Simulation summary

## single adatom of Mo on a one-layer-thick MoS2 sheet
r²SCAN+rVV10 results
remark: this method missed its lab check on barriers; functionals disagree on its spin
hopping barrier along the easiest diffusion direction: 0.182 eV

## single Rh adatom on Rh(111) at an I coverage of 0.25 ML
r²SCAN+rVV10 results
remark: not checked against measurements; the program warned about an electronic state; the slab's magnetism may be an artefact; the added element's arrangement is assumed
hopping barrier along the easiest diffusion direction: 0.363 eV

## single Cu adatom on a pseudomorphic Cu bilayer on the Ru(0001) surface
RPBE results
remark: not checked against measurements; the added element's arrangement is assumed
hopping barrier along the easiest diffusion direction: 0.054 eV
exchange diffusion barrier with a surface atom: 0.808 eV

## single Ni adatom on a pseudomorphic Ni monolayer on Cu(111)
r²SCAN+rVV10 results
remark: not checked against measurements; the added element's arrangement is assumed
hopping barrier along the easiest diffusion direction: 0.135 eV

## a single Mo adatom on Co(0001) with Al in a quarter of its top layer
RPBE results
remark: not checked against measurements; a lower route may have been missed; the program warned about an electronic state; the added element's arrangement is assumed
hopping barrier along the easiest diffusion direction: 1.084 eV

## single Cu adatom on a pseudomorphic Cu monolayer on Ta(110)
RPBE results
remark: not checked against measurements; the adatom is metastable, as it's lower once it enters or rearranges the surface; the adatom is partly embedded, or the surface buckles under it; the added element's arrangement is assumed
hopping barrier along the easiest diffusion direction: 0.054 eV
exchange diffusion barrier with a surface atom: 0.024 eV

## a single Ir adatom on bare TiC(100)
rev-vdW-DF2 results
remark: the same calculation in r2SCAN+rVV10 missed its lab check on barriers
hopping barrier along the easiest diffusion direction: 0.276 eV

## single adatom of Cu on a one-layer-thick WSe2 sheet
rev-vdW-DF2 results
remark: the same calculation in r2SCAN+rVV10 missed its lab check on barriers
hopping barrier along the easiest diffusion direction: 0.139 eV

## a single Ge adatom on bare θ-TaN(0001), ending in Ta
r²SCAN+rVV10 results
remark: this method missed its lab check on barriers; the program warned about an electronic state; the slab's magnetism may be an artefact
hopping barrier along the easiest diffusion direction: 0.296 eV

## single adsorbed Mo atom on Mo(110) surface-alloyed with Bi to 25% of the top layer
DFT (PBEsol) results
remark: not checked against measurements; the adatom is metastable, as it's lower once it enters or rearranges the surface; it may sink or react before it hops; the adatom is partly embedded, or the surface buckles under it; the added element's arrangement is assumed
hopping barrier along the easiest diffusion direction: 1.353 eV
second-lowest directional hopping barrier for surface diffusion: 1.353 eV
exchange diffusion barrier with a surface atom: 0.354 eV

## a single Rh adatom on Ir(111)
DFT (PBEsol) results
remark: the same calculation in r2SCAN+rVV10 missed its lab check on barriers
hopping barrier along the easiest diffusion direction: 0.243 eV

## isolated Ru atom adsorbed on W(110) covered by two pseudomorphic Ta overlayers
r²SCAN+rVV10 results
remark: not checked against measurements; the added element's arrangement is assumed
hopping barrier along the easiest diffusion direction: 0.622 eV